Computed values

crystal & symmetry & functional & result \\
\hline
Be2Si2PAs3 & C2 & mTASK & strong optical absorption onset E_onset at 10 μm⁻¹ 3.881 eV; reflectance R at λ = 589 nm 24.34 %; refractive index n (λ = 589 nm) 2.948; extinction coefficient at 589 nm 0.001; refractive index n (λ = 193 nm) 2.536; extinction coefficient at 193 nm 3.004 \\
CsGeO6Br & P312 & LDA & formation energy per atom -1.0 eV/atom \\
Nb2Ru3IrCo2 & Pmm2 & SCAN & DOS near EF (about ±0.2 eV) 0.887 states/eV per atom \\
Sc4Ag2CuAl & R-3m & PBEsol & bulk elastic modulus 91 GPa \\